1. AlSiCN in Pmn21, temperature: 300, grain: 20: HSE06 hybrid DFT maximum directional lattice thermal conductivity κ_lat at T = 300 K (BTE with HSE06 force constants) 304.03 W m⁻¹ K⁻¹, isotopically pure mean κL at 300 K (HSE06, BTE) 270.93 W m⁻¹ K⁻¹, fractional four-phonon scattering rate Γ4/Γ_tot of heat-carrying phonons at 300 K from the HSE06 Boltzmann transport equation (BTE) 1.6 %, thermal-conductivity-weighted median phonon mean free path at 300 K from HSE06 BTE calculations 455.3 nm, lattice thermal conductivity along the a axis at 300 K from the Boltzmann transport equation with HSE06 304.03 W m⁻¹ K⁻¹, κL along b at 300 K (BTE, HSE06) 246.37 W m⁻¹ K⁻¹
2. La2SnSe in I41/amd, temperature: 300, grain: 1: HSE06 hybrid DFT (remark: without scattering by electrons; metallic, and in good metals electrons carry most of the heat; the lattice part leaves out scattering by electrons, so may be too high) maximum directional lattice thermal conductivity κ_lat at T = 300 K (BTE with HSE06 force constants) 10.72 W m⁻¹ K⁻¹, isotopically pure mean κL at 300 K (HSE06, BTE) 10.09 W m⁻¹ K⁻¹, lattice thermal conductivity along the a axis at 300 K from the Boltzmann transport equation with HSE06 10.72 W m⁻¹ K⁻¹, κL along b at 300 K (BTE, HSE06) 10.72 W m⁻¹ K⁻¹, BTE-predicted c-direction phonon thermal conductivity κph at 300 K in HSE06 8.19 W m⁻¹ K⁻¹
3. monoclinic Cu2ZnSnTe3Se in No. 8, temperature: 300: HSE06 hybrid DFT maximum directional lattice thermal conductivity κ_lat at T = 300 K (BTE with HSE06 force constants) 6.78 W m⁻¹ K⁻¹, isotopically pure mean κL at 300 K (HSE06, BTE) 6.49 W m⁻¹ K⁻¹, fractional four-phonon scattering rate Γ4/Γ_tot of heat-carrying phonons at 300 K from the HSE06 Boltzmann transport equation (BTE) 13.6 %, thermal-conductivity-weighted median phonon mean free path at 300 K from HSE06 BTE calculations 121.9 nm, lattice thermal conductivity along the a axis at 300 K from the Boltzmann transport equation with HSE06 6.73 W m⁻¹ K⁻¹, κL along b at 300 K (BTE, HSE06) 6.78 W m⁻¹ K⁻¹
4. geikielite (magnesium titanate): HSE06 hybrid DFT maximum directional lattice thermal conductivity κ_lat at T = 300 K (BTE with HSE06 force constants) 11.48 W m⁻¹ K⁻¹